First-principles data

amorphous SiO2 with 4.1×10¹⁴ OH/cm², H2 adsorbed on a full inhibitor layer of HCOOH (bound by HCOOH + OH* → CHO2* + H2O; 4.1 per nm²), 1.45 nm² slab cell, gas phase at 10 Pa by transition-state theory on HSE06-D3(BJ)//r2SCAN+rVV10 (remark: r2SCAN+rVV10 missed its lab check on layers' densities and losses; one patch of a glass that a learned potential made; the slab has a lower form) -> common logarithm of the fraction of sites occupied by the intact molecule at equilibrium at 250 °C, disregarding reactions -7.3
clean ruthenium (0001) surface, tetrakis(dimethylamido)hafnium adsorbed on a full inhibitor layer of pivalic acid (bound by tBuCOOH → C5H9O2* + ½ H2; 3.8 per nm²), less one molecule per cell,, 1.57 nm² slab cell, gas phase at 10 Pa by transition-state theory on optB88-vdW//r2SCAN+rVV10 (remark: not checked against measurements; with estimated vibrations) -> common logarithm of the fraction of sites occupied by the intact molecule at equilibrium at 250 °C, disregarding reactions -3.9
bare W(110), HfCl4 adsorbed on a full inhibitor layer of butyltrihydroxysilane (bound by Si(nBu)(OH)3 → SiC4H11O3* + ½ H2; 5.4 per nm²), less one molecule per cell,, 1.48 nm² cell, gas at 10 Pa by transition-state theory on r2SCAN+rVV10 (remark: not checked against measurements; the reference layer relaxed to a lower form; with estimated vibrations) -> common logarithm of the fraction of sites occupied by the intact molecule at equilibrium at 250 °C, disregarding reactions -9.6